Computed values

Formula, Case, Functional, Remark, "Adsorption energy of the intact molecule, negative when bound [eV]"
amorphous SiO2 surface with an OH density of 4.1 nm⁻², "MoO2Cl2 adsorbed on a full inhibitor layer of butylphosphonic acid (bound by BuPO3H2 + OH* → PC4H10O3* + H2O; 3.4 per nm²), 1.45 nm² periodic slab model", ωB97M-V//r2SCAN+rVV10, not checked against measurements; includes a rearrangement of the surface; one patch of a glass that a learned potential made; the slab has a lower form, -0.94
pristine W(110), "tetrakis(dimethylamido)zirconium adsorbed on a full inhibitor layer of acetylacetone (enol) (bound by Hacac → C5H7O2* + ½ H2; 2.7 per nm²), 1.48 nm² periodic slab model", optB88-vdW//r2SCAN+rVV10, not checked against measurements, -0.94
pristine Ru(0001), "RuO4 adsorbed on a full inhibitor layer of trimethoxy(propyl)silane (bound by Si(nPr)(OMe)3 → SiC6H15O3* + ½ H2; 1.9 per nm²), 1.57 nm² periodic slab model", rev-vdW-DF2//r2SCAN+rVV10, not checked against measurements; its electronic state is in doubt, -3.07
amorphous Si3N4 with 4.3 NH2 and 4.3 NH per nm², "HfCl4 adsorbed on a full inhibitor layer of benzotriazole (bound by benzotriazole + NH2* → C6H4N3* + NH3; 3.4 per nm²), less one molecule per cell,, 1.16 nm² cell", HSE06-D3(BJ)//r2SCAN+rVV10, not checked against measurements; one patch of a glass that a learned potential made; the slab has a lower form, -1.55
amorphous HfO2 with 6.7 OH per nm², "H2O adsorbed on a full inhibitor layer of benzenethiol (bound by PhSH + OH* → C6H5S* + H2O; 4.2 per nm²), 1.19 nm² cell", ωB97M-V//r2SCAN+rVV10, r2SCAN+rVV10 missed its lab check on layers' densities and losses; one patch of a glass that a learned potential made, -1.14
amorphous Al2O3 with 7.2 OH per nm², "(diethylamino)trimethylsilane adsorbed, 1.11 nm² cell", ωB97M-V//r2SCAN+rVV10, not checked against measurements; one patch of a glass that a learned potential made; the slab has a lower form, -1.11